When the V_{N}–Sc_{Al} center in AlN (charge +1, atom: N with 3 Al at 1.87 to 1.88 Å and 1 Sc at 2.02 Å, 2.0 Å from the defect) is calculated with r²SCAN (remark: leaves out electrons in basins with no nucleus), the ground-state Bader charge of N is -2.23 e and the Bader charge difference Δq of N (defective minus pristine crystal) is 0.17 e.
When a surface N atom (bonded to 3 Si; 0.4 Å below the adsorbate-free surface's top heavy atom) beside reacted CF4 (split into CF2 (on N) and 2 × F (on Si)) on clean β-Si₃N₄(0001) slab (areal coverage of 0.67 per square nanometer) is calculated with r2SCAN on r2SCAN+rVV10 geometries (remark: the surface is metastable, as it has a lower form; other products may be lower), the ground-state Bader charge of N is -2.23 e and the Bader charge of N with the core hole (hole charge included) is -1.69 e.
We ran r²SCAN on Li on Ga's site next to Sc on Ga's site in wurtzite GaN [P63mc] (charge -2) and found that its net atomic charge from Bader analysis for one N atom 1.3 Å from the center of the defect is -1.69 e, its net atomic charge from Bader analysis for one N atom 2.1 Å from the center of the defect is -1.66 e, its N Bader charge averaged over 2 atoms located 2.7 Å from the center of the defect is -1.68 e, its Ga Bader charge averaged over 2 atoms located 2.8 Å from the center of the defect is 1.60 e, its N Bader charge averaged over 2 atoms located 3.1 Å from the center of the defect is -1.65 e and its net atomic charge from Bader analysis for one N atom 3.5 Å from the center of the defect is -1.67 e.